DFT results

amorphous InGaZnO4 of low density (4.75 g/cm³), O atom (bonded to 2 In and 1 Ga; 2.79 Å from the defect) at interstitial H (charge +1; as a hydroxyl; nearest metals Ga at 2.4 Å, Ga at 2.6 Å, Zn at 2.7 Å, Zn at 2.9 Å and In at 3.2 Å) / r2SCAN (remark: such values missed their lab check; a learned potential made the glass) / ¹⁷O C_Q: 5.10 MHz / electric field gradient asymmetry parameter: 0.40